[r²SCAN] amorphous InGaZnO4, In atom (bonded to 5 O; 2.73 Å from the defect) at interstitial H (charge -1; as H on metal; nearest metals Zn at 1.6 Å, Zn at 1.8 Å, In at 2.7 Å, In at 2.7 Å and Zn at 3.2 Å) (remark: not checked against measurements; a learned potential made the glass; usually not the lowest form at this charge; includes a lasting rearrangement of the glass; without the cell's charged background, about 0.2 eV higher per unit of positive charge; with the core hole its sign may differ): initial-state In 1s binding-energy shift (relative to its element's mean in the defect-free film) = -0.21 eV, initial-state In 1s binding-energy shift (relative to the same atom without the defect) = -0.13 eV